HSE run on KTiO3 (C2/m, no. 12) finished: average bond length from Ti to its 6 closest atoms = 1.992 angstrom
r²SCAN run on Ca2HfTiSb4 (P2_1/m, no. 11), 2/2 superlattice finished: average bond length from Ti to its 6 closest atoms = 2.849 angstrom, average bond length from Hf to its 6 closest atoms = 2.911 angstrom